A neutral Ir vacancy (site 1 of 2) in TiIr3O8 (space group P2/m) (24-atom cell) was studied in DFT-PBE, where its mean outward NN displacement Δr around the defect equals 0.160 Å and its largest displacement of a host atom equals 0.244 Å. Within DFT-PBEsol, a neutral Si vacancy (site 1 of 2) in ordered Ge$_{0.5}$Si$_{2.5}$N$_4$ (space group I-4) (28-atom supercell) is found to have a mean outward NN displacement Δr around the defect of 0.108 Å and a largest displacement of a host atom of 0.190 Å. A neutral Si-on-Pb antisite in calcium nickel lead silicide CaNi$_4$PbSi$_2$ (space group P-6m2) (32-atom supercell) was studied in DFT-PBEsol, where its mean outward NN displacement Δr around the defect equals -0.195 Å and its largest displacement of a host atom equals 0.238 Å. Within DFT-PBEsol, a neutral Al-on-Zn antisite (site 2 of 2) in zinc gallium aluminum oxide Zn$_2$GaAl$_3$O$_8$ (space group P1) (28-atom supercell) is found to have a mean outward NN displacement Δr around the defect of -0.150 Å and a largest displacement of a host atom of 0.166 Å. A neutral Al-on-Ru antisite in Ru-Al compound Ru$_2$Al$_3$ (space group I4/mmm) (25-atom supercell) was studied in DFT-r2SCAN, where its mean outward NN displacement Δr around the defect equals 0.035 Å and its largest displacement of a host atom equals 0.129 Å. Within DFT-PBEsol, a neutral Si-on-Ge antisite (site 1 of 2) in Ge3Si7 (space group Imm2) (30-atom cell) is found to have a mean outward NN displacement Δr around the defect of -0.039 Å and a largest displacement of a host atom of 0.040 Å. A neutral Mo vacancy in ordered W$_{0.8}$Mo$_{0.2}$N (space group P-6m2) (40-atom supercell) was studied in DFT-r2SCAN, where its mean outward NN displacement Δr around the defect equals -0.002 Å and its largest displacement of a host atom equals 0.141 Å. Within DFT-PBE, a neutral Sb-on-Al antisite (site 1 of 3) in In$_2$Al$_3$AsSb$_4$ (space group Cm) (30-atom supercell) is found to have a mean outward NN displacement Δr around the defect of 0.252 Å and a largest displacement of a host atom of 0.261 Å. A neutral Si vacancy in cobalt nickel silicide CoNi$_3$Si$_8$ (space group Pm-3m) (24-atom supercell) was studied in DFT-PBEsol, where its mean outward NN displacement Δr around the defect equals 0.034 Å and its largest displacement of a host atom equals 0.082 Å. Within DFT-PBEsol, a neutral S vacancy in ordered CdS$_{0.5}$Se$_{0.5}$ (space group P-4m2) (biaxial ε$_∥$ = +3% on (001), 32 atoms/cell) is found to have a mean outward NN displacement Δr around the defect of -0.219 Å and a largest displacement of a host atom of 0.681 Å. Within DFT-PBEsol, a neutral N vacancy (site 1 of 4) in GeSi$_2$N$_4$ (space group P2$_1$/m) (28-atom supercell) is found to have a mean outward NN displacement Δr around the defect of -0.100 Å and a largest displacement of a host atom of 0.150 Å. A neutral O vacancy (site 2 of 4) in BaSr2Ti3O9 (space group Cmmm) (30-atom cell) was studied in DFT-PBE, where its mean outward NN displacement Δr around the defect equals 0.072 Å and its largest displacement of a host atom equals 0.116 Å. A neutral Ti vacancy (site 2 of 2) in ordered Hf$_{0.25}$Ti$_{0.75}$N (space group R-3m) (32-atom supercell) was studied in DFT-PBE, where its mean outward NN displacement Δr around the defect equals 0.079 Å and its largest displacement of a host atom equals 0.102 Å. Within DFT-PBEsol, a neutral Zr vacancy in Zr$_2$CO (space group R-3m) (28-atom supercell) is found to have a mean outward NN displacement Δr around the defect of 0.114 Å and a largest displacement of a host atom of 0.154 Å. Within DFT-PBEsol, a neutral Ag-on-As antisite in silver orthothioarsenite (Ag$_3$AsS$_3$) (space group R3c) (28-atom supercell) is found to have a mean outward NN displacement Δr around the defect of 0.046 Å and a largest displacement of a host atom of 0.431 Å. Within DFT-PBE, a neutral Al vacancy in titanium cadmium aluminum carbide Ti$_4$CdAlC$_2$ (space group P-6m2) (32-atom supercell) is found to have a mean outward NN displacement Δr around the defect of 0.007 Å and a largest displacement of a host atom of 0.032 Å. Within DFT-PBE, a neutral Pt vacancy in TiPtSi (space group I-4m2) (under -0.8% of biaxial strain in the (001) plane (on the ordered crystal's own axes), 24-atom cell) is found to have a mean outward NN displacement Δr around the defect of -0.138 Å and a largest displacement of a host atom of 0.285 Å. Within DFT-PBEsol, a neutral O vacancy (site 4 of 5) in barium titanium oxide (BaTiO$_3$) (space group C222$_1$) (30-atom supercell) is found to have a mean outward NN displacement Δr around the defect of 0.226 Å and a largest displacement of a host atom of 0.387 Å. A neutral Sn vacancy (site 2 of 2) in ordered Sn$_{0.75}$Ge$_{0.25}$O$_2$ (space group C2/m) (36-atom supercell) was studied in DFT-PBEsol, where its mean outward NN displacement Δr around the defect equals 0.089 Å and its largest displacement of a host atom equals 0.188 Å. Within DFT-PBE, a neutral Sn vacancy in Mg$_2$SnGeO$_6$ (space group R3) (40-atom supercell) is found to have a mean outward NN displacement Δr around the defect of 0.203 Å and a largest displacement of a host atom of 0.414 Å. A neutral O vacancy in NaSr$_2$O$_6$Cl (space group Fm-3m) (40-atom supercell) was studied in DFT-PBEsol, where its mean outward NN displacement Δr around the defect equals -0.095 Å and its largest displacement of a host atom equals 0.132 Å. Within DFT-PBE, a neutral Pt vacancy in cubic Laves phase SrPt$_2$ (24-atom supercell) is found to have a mean outward NN displacement Δr around the defect of 0.034 Å and a largest displacement of a host atom of 0.077 Å. A neutral Si-on-Zn antisite in MgZnSiO$_4$ (space group Imma) (28-atom supercell) was studied in DFT-PBE, where its mean outward NN displacement Δr around the defect equals 0.151 Å and its largest displacement of a host atom equals 2.203 Å. A neutral Ge-on-C antisite (site 2 of 2) in Si$_4$C$_3$Ge (space group Amm2) (32-atom supercell) was studied in DFT-r2SCAN, where its mean outward NN displacement Δr around the defect equals 0.289 Å and its largest displacement of a host atom equals 0.295 Å. Within DFT-PBEsol, a neutral W vacancy in Nb-W-Mo compound NbWMo (space group P3m1) (27-atom supercell) is found to have a mean outward NN displacement Δr around the defect of -0.036 Å and a largest displacement of a host atom of 0.152 Å. A neutral As vacancy (site 2 of 2) in In2Al2As3P (space group Fmm2) (40-atom cell) was studied in DFT-PBE, where its mean outward NN displacement Δr around the defect equals -0.215 Å and its largest displacement of a host atom equals 0.629 Å. Within DFT-r2SCAN, a neutral N vacancy (site 6 of 6) in hafnium zirconium nitride HfZr$_2$N$_3$ (space group Cm) (36-atom supercell) is found to have a mean outward NN displacement Δr around the defect of 0.032 Å and a largest displacement of a host atom of 0.091 Å. A neutral Ga vacancy in corundum-type gallia (40-atom supercell) was studied in DFT-PBE, where its mean outward NN displacement Δr around the defect equals 0.173 Å and its largest displacement of a host atom equals 0.292 Å. A neutral N vacancy (next to 3 In and 3 Sc) in yttrium scandium indium nitride YSc$_2$In$_2$N$_5$ (space group Cm) (30-atom supercell) was studied in DFT-PBEsol, where its mean outward NN displacement Δr around the defect equals 0.051 Å and its largest displacement of a host atom equals 0.161 Å. A neutral Ge-on-Sn antisite in Li2CdSnGe2 (space group R3m) (24-atom cell) was studied in DFT-PBEsol, where its mean outward NN displacement Δr around the defect equals -0.105 Å and its largest displacement of a host atom equals 0.119 Å. A neutral Ti-on-Si antisite (site 4 of 4) in HfTiSi4 (space group Amm2) (30-atom cell) was studied in DFT-PBEsol, where its mean outward NN displacement Δr around the defect equals 0.044 Å and its largest displacement of a host atom equals 0.098 Å. A neutral Te vacancy (6-fold site) in indium telluride In$_3$Te$_4$ (space group R-3m) (28-atom supercell) was studied in PBE+D3(BJ), where its mean outward NN displacement Δr around the defect equals 0.100 Å and its largest displacement of a host atom equals 0.238 Å.